Computed values

TiBi2FeO6 in #148 by r2SCAN → volume 12.4 Å³/atom
NbMo5 in #164 by HSE12s → density of states within about 0.2 eV of the Fermi level 0.454 states/eV per atom
Ga4BPAs4 in #44, under biaxial strain of +2% in the (100) plane by r2SCAN → energy relative to the unstrained cell 9.414 meV/atom, mean in-plane stress, positive in tension 3.621 GPa
C3I3N3 in #167, at 3 GPa by r2SCAN+rVV10 (remark: doubtful) → hole mass (harmonic mean over directions) 2.188 m_e